Calculated properties

* amorphous In-Ga-Zn oxide (In:Ga:Zn = 2:3:1), Ga atom (neighbours O at 1.84, 1.90 and 1.91 Å; H at 1.53 Å; nearest metal Ga at 2.87 Å; 1.53 Å from the defect) at an O vacancy holding one H (charge -1; as H on metal; the missing O was bonded to 1 In, 2 Ga and 1 Zn; nearest metals Zn at 1.5 Å, Ga at 1.8 Å, Ga at 2.1 Å, Zn at 2.6 Å and In at 3.6 Å): r2SCAN (remark: such values missed their lab check; a learned potential made the glass; metals trap two of the electrons, and in HSE06 such forms are almost never as stable as charge +1) C_Q (e²qQ/h) of ⁷¹Ga -37.6 MHz, asymmetry η$_{Q}$ of the quadrupole coupling tensor 0.80
* amorphous InGaZnO$_{4}$ with a low mass density of 5.53 g cm⁻³, Ga atom (bonded to 4 O at 1.81 to 1.86 Å), no defects, quench #7: r2SCAN with semicore states (remark: such values missed their lab check; a learned potential made the glass) C_Q (e²qQ/h) of ⁷¹Ga 13.0 MHz
* glassy Ga$_{2}$O$_{3}$, Ga atom (neighbours O at 1.84, 1.90, 1.91 and 2.00 Å; nearest metal Ga at 2.88 Å; 2.26 Å from the defect) at an O vacancy (charge +2; the missing O was bonded to 3 Ga; nearest metals Ga at 2.3 Å, Ga at 2.4 Å, Ga at 2.7 Å, Ga at 3.0 Å and Ga at 3.3 Å): HSE06 on r2SCAN geometries (remark: such values missed their lab check; a learned potential made the glass) C_Q (e²qQ/h) of ⁷¹Ga 53.3 MHz, asymmetry η$_{Q}$ of the quadrupole coupling tensor 0.38
* amorphous multicomponent oxide with In, Ga and Zn cations in a mole ratio of 1:3:2, Ga atom (bonded to 4 O at 1.82 to 1.91 Å), no defects, quench #3: LAK on r2SCAN geometries (remark: such values missed their lab check; a learned potential made the glass; the sign means little, as η is near 1) C_Q (e²qQ/h) of ⁷¹Ga 19.0 MHz